Computed values

gas-phase reaction SnCl3(NHiPr) → SnCl3 + NHiPr
functional: PBE0-D3(BJ)
Sn-N distance to the leaving ligand in the reactant: 1.995 Å
total Wiberg-Mayer bond order to the leaving ligand: 0.87
relaxed force constant of the bond that breaks: 275 N/m
Bader charge on the leaving ligand in the reactant: -0.41 e
electronic dissociation energy to unrelaxed fragments: 280 kJ/mol

gas-phase reaction Sn(NH2)2 → Sn(NH2) + NH2
functional: PBE0-D3(BJ)
Sn-N distance to the leaving ligand in the reactant: 2.021 Å
total Wiberg-Mayer bond order to the leaving ligand: 1.02
relaxed force constant of the bond that breaks: 298 N/m
Bader charge on the leaving ligand in the reactant: -0.57 e
electronic dissociation energy to unrelaxed fragments: 326 kJ/mol

gas-phase reaction SnCl3(NH2) → SnCl3 + NH2
functional: PBE0-D3(BJ)
Sn-N distance to the leaving ligand in the reactant: 1.997 Å
total Wiberg-Mayer bond order to the leaving ligand: 0.87
relaxed force constant of the bond that breaks: 282 N/m
Bader charge on the leaving ligand in the reactant: -0.45 e
electronic dissociation energy to unrelaxed fragments: 301 kJ/mol

the gas-phase reaction SnMe3(NSi2H6) → SnMe3 + NSi2H6, NSi2H6: disilylamido
functional: PBE0-D3(BJ)
Sn-N distance to the leaving ligand in the reactant: 2.070 Å
total Wiberg-Mayer bond order to the leaving ligand: 0.72
relaxed force constant of the bond that breaks: 239 N/m
Bader charge on the leaving ligand in the reactant: -0.63 e
electronic dissociation energy to unrelaxed fragments: 383 kJ/mol

gas-phase reaction SnH2(py) → SnH2 + pyridine, py: pyridine
functional: PBE0-D3(BJ)
Sn-N distance to the leaving ligand in the reactant: 2.349 Å
total Wiberg-Mayer bond order to the leaving ligand: 0.44
relaxed force constant of the bond that breaks: 82 N/m
Bader charge on the leaving ligand in the reactant: 0.09 e
electronic dissociation energy to unrelaxed fragments: 106 kJ/mol

the gas-phase reaction SnH3(hmds) → SnH3 + hmds, hmds: bis(trimethylsilyl)amido
functional: PBE0-D3(BJ)
Sn-N distance to the leaving ligand in the reactant: 2.044 Å
total Wiberg-Mayer bond order to the leaving ligand: 0.80
relaxed force constant of the bond that breaks: 269 N/m
Bader charge on the leaving ligand in the reactant: -0.56 e
electronic dissociation energy to unrelaxed fragments: 344 kJ/mol